[r²SCAN+rVV10] hydrogenated amorphous silicon carbonitride (SiCN:H) with 39% H (modelled as Si36N22C28H54), reaction Si-H + CH3OH → Si-OCH3 + H2 of one molecule with one Si-H bond, at one 1.49 Å bond picked as typical, with the attacked Si bonded to 1 H, 2 N and 1 C, and the leaving H to 1 Si (remark: not checked against measurements; the glass is a bond-switching model): energy of the pre-reaction complex relative to the gas-phase molecule and the bare glass = -0.59 eV
[rev-vdW-DF2 on r²SCAN+rVV10 geometries] densified a-SiO2, reaction Si-O + HF → Si-F + H-O of one molecule with one Si-O bond, at one 1.63 Å bond picked as typical, with the attacked Si bonded to 4 O, and the leaving O to 2 Si at an angle of 148° to the bond (remark: not checked against measurements; the glass is a bond-switching model): energy of the pre-reaction complex relative to the gas-phase molecule and the bare glass = 0.80 eV
[rev-vdW-DF2 on r²SCAN+rVV10 geometries] Si27C18O45H54 model of porous organosilicate glass (SiCOH) with two methyls for every three silicon atoms, reaction Si-CH3 + H2O → Si-OH + CH4 of one molecule with one Si-CH3 bond, at one 1.84 Å bond picked for a low transition state, with the attacked Si bonded to 3 O and 1 C, and the leaving C to 3 H and 1 Si at angles of 110°, 111° and 111° to the bond (remark: not checked against measurements; the glass is a bond-switching model; includes a lasting rearrangement of the glass): energy of the pre-reaction complex relative to the gas-phase molecule and the bare glass = -0.28 eV
[PBE0-D3(BJ) on r²SCAN+rVV10 geometries] amorphous SiOCN with 11 at.% H (Si40O40N18C10H14 model), reaction Si-O + HF → Si-F + H-O of one molecule with one Si-O bond, at one 1.65 Å bond picked for a low transition state, with the attacked Si bonded to 1 O, 2 N and 1 C, and the leaving O to 2 Si at an angle of 121° to the bond (remark: not checked against measurements; the glass is a bond-switching model): energy of the pre-reaction complex relative to the gas-phase molecule and the bare glass = -0.57 eV
[r²SCAN on r²SCAN+rVV10 geometries] B-doped silica glass with B/Si = 4/15 (simulated as Si30B8O72), reaction B-O + NH3 → B-NH2 + H-O of one molecule with one B-O bond, at one 1.37 Å bond picked for a low transition state, with the attacked B bonded to 3 O, and the leaving O to 1 B and 1 Si at an angle of 124° to the bond (remark: not checked against measurements; the glass is a bond-switching model): energy of the pre-reaction complex relative to the gas-phase molecule and the bare glass = -0.83 eV
[rev-vdW-DF2 on r²SCAN+rVV10 geometries] a-SiC:H with 42 at.% H (modeled as Si40C44H60), reaction Si-C + HF → Si-F + H-C of one molecule with one Si-C bond, at one 1.95 Å bond picked as typical, with the attacked Si bonded to 1 H and 3 C, and the leaving C to 4 Si at angles of 108°, 109° and 110° to the bond (remark: not checked against measurements; the glass is a bond-switching model): energy of the pre-reaction complex relative to the gas-phase molecule and the bare glass = -0.03 eV
[PBE0-D3(BJ) on r²SCAN+rVV10 geometries] hydrogenated amorphous silicon carbonitride (a-SiCN:H, 21 at.% H, Si46N32C26H28 cell), reaction Si-H + H2O → Si-OH + H2 of one molecule with one Si-H bond, at one 1.49 Å bond picked as typical, with the attacked Si bonded to 1 H, 1 N and 2 C, and the leaving H to 1 Si (remark: not checked against measurements; the glass is a bond-switching model; other bonds change too; this glass's gap and easiest reactions may be those of defects): energy of the pre-reaction complex relative to the gas-phase molecule and the bare glass = -0.39 eV
[rev-vdW-DF2 on r²SCAN+rVV10 geometries] Si28B6P4O75 glass (a borophosphosilicate with Si, B and P in the atomic proportions 14:3:2), reaction B-O + H2O → B-OH + H-O of one molecule with one B-O bond, at one 1.38 Å bond picked as typical, with the attacked B bonded to 3 O, and the leaving O to 1 B and 1 P at an angle of 142° to the bond (remark: not checked against measurements; the glass is a bond-switching model): energy of the pre-reaction complex relative to the gas-phase molecule and the bare glass = -0.46 eV
[rev-vdW-DF2 on r²SCAN+rVV10 geometries] amorphous TiSi2O6, reaction Ti-O + H2O → Ti-OH + H-O of one molecule with one Ti-O bond, at one 2.18 Å bond picked for a low transition state and for a low product, with the attacked Ti bonded to 6 O, and the leaving O to 3 Ti at angles of 92° and 98° to the bond (remark: not checked against measurements; a learned potential made the glass; other bonds change too; the search is unsure in glasses with a metal): energy of the pre-reaction complex relative to the gas-phase molecule and the bare glass = -0.88 eV
[r²SCAN on r²SCAN+rVV10 geometries] a-SiN:H ([H] = 20 at.%, cell composition Si44N62H26), reaction Si-N + NH3 → Si-NH2 + H-N of one molecule with one Si-N bond, at one 1.72 Å bond picked as typical, with the attacked Si bonded to 4 N, and the leaving N to 3 Si at angles of 123° and 147° to the bond (remark: not checked against measurements; the glass is a bond-switching model): energy of the pre-reaction complex relative to the gas-phase molecule and the bare glass = 0.03 eV
[rev-vdW-DF2 on r²SCAN+rVV10 geometries] phosphosilicate glass with one P to eight Si (modelled as Si32P4O74), reaction P-O + NH3 → P-NH2 + H-O of one molecule with one P-O bond, at one 1.57 Å bond picked as typical, with the attacked P bonded to 4 O, and the leaving O to 1 P and 1 Si at an angle of 134° to the bond (remark: not checked against measurements; the glass is a bond-switching model): energy of the pre-reaction complex relative to the gas-phase molecule and the bare glass = -0.38 eV
[r²SCAN+rVV10] amorphous Hf2Si2O5N2 network, reaction Hf-O + HF → Hf-F + H-O of one molecule with one Hf-O bond, at one 2.04 Å bond picked for a low transition state, with the attacked Hf bonded to 2 N and 3 O, and the leaving O to 3 Hf at angles of 100° and 143° to the bond (remark: not checked against measurements; a learned potential made the glass; the search is unsure in glasses with a metal): energy of the pre-reaction complex relative to the gas-phase molecule and the bare glass = -0.89 eV
[r²SCAN on r²SCAN+rVV10 geometries] silicon-rich amorphous SiN:H containing 13 at.% hydrogen (modeled as Si52N56H16), reaction Si-H + H2O → Si-OH + H2 of one molecule with one Si-H bond, at one 1.49 Å bond picked for a low transition state, with the attacked Si bonded to 1 H, 2 N and 1 Si, and the leaving H to 1 Si (remark: not checked against measurements; the glass is a bond-switching model): energy of the pre-reaction complex relative to the gas-phase molecule and the bare glass = 0.21 eV
[PBE0-D3(BJ) on r²SCAN+rVV10 geometries] a-SiOC (9 at.% C, H-free, Si42C10O64 supercell), reaction Si-O + H2 → Si-H + H-O of one molecule with one Si-O bond, at one 1.63 Å bond picked as typical, with the attacked Si bonded to 4 O, and the leaving O to 2 Si at an angle of 134° to the bond (remark: not checked against measurements; the glass is a bond-switching model): energy of the pre-reaction complex relative to the gas-phase molecule and the bare glass = 0.06 eV
[r²SCAN on r²SCAN+rVV10 geometries] amorphous Si2N2O network, reaction Si-O + H2 → Si-H + H-O of one molecule with one Si-O bond, at one 1.6 Å bond picked as typical, with the attacked Si bonded to 3 O and 1 N, and the leaving O to 2 Si at an angle of 145° to the bond (remark: not checked against measurements; a learned potential made the glass): energy of the pre-reaction complex relative to the gas-phase molecule and the bare glass = 0.05 eV
[rev-vdW-DF2 on r²SCAN+rVV10 geometries] amorphous SiBCN with 8 at.% H (Si28B24N54C8H10 model), reaction Si-N + H2O → Si-OH + H-N of one molecule with one Si-N bond, at one 1.72 Å bond picked as typical, with the attacked Si bonded to 3 N and 1 C, and the leaving N to 1 B and 2 Si at angles of 108° and 117° to the bond (remark: not checked against measurements; the glass is a bond-switching model; other bonds change too; this glass's gap and easiest reactions may be those of defects): energy of the pre-reaction complex relative to the gas-phase molecule and the bare glass = 1.76 eV
[r²SCAN+rVV10] amorphous InGaZnO4, reaction Ga-O + H2 → Ga-H + H-O of one molecule with one Ga-O bond, at one 2.13 Å bond picked for a low transition state, with the attacked Ga bonded to 5 O, and the leaving O to 2 Zn, 1 In and 1 Ga at angles of 93°, 121° and 129° to the bond (remark: not checked against measurements; a learned potential made the glass; the search is unsure in glasses with a metal): energy of the pre-reaction complex relative to the gas-phase molecule and the bare glass = 0.51 eV
[r²SCAN+rVV10] amorphous Si4O5N2, reaction Si-N + HF → Si-F + H-N of one molecule with one Si-N bond, at one 1.73 Å bond picked as typical, with the attacked Si bonded to 2 O and 2 N, and the leaving N to 3 Si at angles of 107° and 129° to the bond (remark: not checked against measurements; a learned potential made the glass): energy of the pre-reaction complex relative to the gas-phase molecule and the bare glass = -0.47 eV
[r²SCAN on r²SCAN+rVV10 geometries] threefold-coordinated (sp²) amorphous BN, reaction B-N + NH3 → B-NH2 + H-N of one molecule with one B-N bond, at one 1.51 Å bond picked for a low transition state and for a low product, with the attacked B bonded to 3 N, and the leaving N to 3 B at angles of 105° and 135° to the bond (remark: not checked against measurements; the glass is a bond-switching model; the molecule is no longer intact at the start): energy of the pre-reaction complex relative to the gas-phase molecule and the bare glass = -0.96 eV
[r²SCAN+rVV10] OH-containing amorphous SiO2 (OH/Si molar ratio 1/6, cell composition Si36O75H6), reaction Si-OH + HCl → Si-Cl + H2O of one molecule with one Si-OH bond, at one 1.62 Å bond picked as typical, with the attacked Si bonded to 4 O, and the leaving O to 1 H and 1 Si at an angle of 115° to the bond (remark: not checked against measurements; the glass is a bond-switching model): energy of the pre-reaction complex relative to the gas-phase molecule and the bare glass = -0.14 eV
[rev-vdW-DF2 on r²SCAN+rVV10 geometries] amorphous carbon-doped silicon oxide (SiCOH) with a methyl/Si molar ratio of unity (represented by Si22C22O33H66), reaction Si-O + H2 → Si-H + H-O of one molecule with one Si-O bond, at one 1.63 Å bond picked for a low transition state, with the attacked Si bonded to 3 O and 1 C, and the leaving O to 2 Si at an angle of 132° to the bond (remark: not checked against measurements; the glass is a bond-switching model): energy of the pre-reaction complex relative to the gas-phase molecule and the bare glass = -0.12 eV
[r²SCAN+rVV10] amorphous GeS2 network, reaction S-S + HF → S-F + H-S of one molecule with one S-S bond, at one 2.02 Å bond picked for a low product and as typical, with the attacked S bonded to 1 S and 1 Ge, and the leaving S to 1 S and 1 Ge at an angle of 105° to the bond (remark: not checked against measurements; a learned potential made the glass): energy of the pre-reaction complex relative to the gas-phase molecule and the bare glass = -0.37 eV
[r²SCAN on r²SCAN+rVV10 geometries] a-Si:H with 10 at.% H (H12Si108 model), reaction Si-H + H2O → Si-OH + H2 of one molecule with one Si-H bond, at one 1.49 Å bond picked as typical, with the attacked Si bonded to H at 1.49, H at 1.49, Si at 2.34 and Si at 2.36 Å, and the leaving H to 1 Si (remark: not checked against measurements; a learned potential made the glass; some cells of the glass have a lower form): energy of the pre-reaction complex relative to the gas-phase molecule and the bare glass = 0.69 eV
[r²SCAN on r²SCAN+rVV10 geometries] CH2-bridged OSG (SiCOH) with CH2 at 25% of the bridging sites (modeled as Si32C16O48H32), reaction Si-C + HCl → Si-Cl + H-C of one molecule with one Si-C bond, at one 1.9 Å bond picked for a low product, with the attacked Si bonded to 1 O and 3 C, and the leaving C to 2 H and 2 Si at angles of 108°, 109° and 117° to the bond (remark: not checked against measurements; the glass is a bond-switching model): energy of the pre-reaction complex relative to the gas-phase molecule and the bare glass = 0.03 eV
[rev-vdW-DF2 on r²SCAN+rVV10 geometries] amorphous SiO_x network with stoichiometry x = 1.75 (represented by Si40O70), reaction Si-O + NH3 → Si-NH2 + H-O of one molecule with one Si-O bond, at one 1.63 Å bond picked as typical, with the attacked Si bonded to 3 O and 1 Si, and the leaving O to 2 Si at an angle of 147° to the bond (remark: not checked against measurements; the glass is a bond-switching model; other bonds change too): energy of the pre-reaction complex relative to the gas-phase molecule and the bare glass = 0.02 eV
[r²SCAN on r²SCAN+rVV10 geometries] amorphous AlN, reaction Al-N + NH3 → Al-NH2 + H-N of one molecule with one Al-N bond, at one 1.86 Å bond picked for a low transition state, with the attacked Al bonded to 4 N, and the leaving N to 4 Al at angles of 86°, 107° and 162° to the bond (remark: not checked against measurements; a learned potential made the glass; other bonds change too; the search is unsure in glasses with a metal): energy of the pre-reaction complex relative to the gas-phase molecule and the bare glass = 0.21 eV
[PBE0-D3(BJ) on r²SCAN+rVV10 geometries] amorphous fluorinated silicon oxide (SiOF) with 7 at.% fluorine (simulation cell Si36F8O68), reaction Si-F + HCl → Si-Cl + HF of one molecule with one Si-F bond, at one 1.58 Å bond picked as typical, with the attacked Si bonded to F at 1.58, O at 1.60, O at 1.60 and O at 1.63 Å, and the leaving F to 1 Si (remark: not checked against measurements; the glass is a bond-switching model): energy of the pre-reaction complex relative to the gas-phase molecule and the bare glass = -0.20 eV
[r²SCAN+rVV10] amorphous Na2Si2O5 network, reaction Na-O + H2O → Na-OH + H-O of one molecule with one Na-O bond, at one 2.2 Å bond picked as typical, with the attacked Na bonded to 6 O, and the leaving O to 1 Si and 3 Na at angles of 93°, 103° and 124° to the bond (remark: not checked against measurements; a learned potential made the glass; other bonds change too; the search is unsure in glasses with a metal): energy of the pre-reaction complex relative to the gas-phase molecule and the bare glass = -0.91 eV
[rev-vdW-DF2 on r²SCAN+rVV10 geometries] low-k organosilicate glass (SiCOH) with a 1:3 CH3:Si ratio (Si30C10O55H30 supercell), reaction Si-CH3 + H2O → Si-OH + CH4 of one molecule with one Si-CH3 bond, at one 1.83 Å bond picked as typical, with the attacked Si bonded to O at 1.61, O at 1.63, O at 1.65 and C at 1.83 Å, and the leaving C to 3 H and 1 Si at angles of 110°, 111° and 112° to the bond (remark: not checked against measurements; the glass is a bond-switching model): energy of the pre-reaction complex relative to the gas-phase molecule and the bare glass = -0.42 eV
[rev-vdW-DF2 on r²SCAN+rVV10 geometries] amorphous Ta2O5, reaction Ta-O + HF → Ta-F + H-O of one molecule with one Ta-O bond, at one 2.01 Å bond picked for a low transition state, with the attacked Ta bonded to 5 O, and the leaving O to 3 Ta at angles of 100° and 141° to the bond (remark: not checked against measurements; a learned potential made the glass; the search is unsure in glasses with a metal): energy of the pre-reaction complex relative to the gas-phase molecule and the bare glass = -0.53 eV